{"formula": "beta-TaNO(001) surface", "case": "slab thickness = 7.7 Å", "xc": "DFT-r2SCAN", "ionisation energy [eV]": 7.2}
{"formula": "Ge2SiC3", "sg": "Cm", "case": "In substituting for Ge (3-fold site), 1 in 12", "xc": "DFT-r2SCAN", "lattice parameter along the a axis [Å]": 10.56, "cell length b [Å]": 3.179, "lattice parameter c [Å]": 4.697, "average bond length at the dopant site (3 nearest neighbors) [Å]": 2.212, "relative change in volume per atom [%]": 1.560}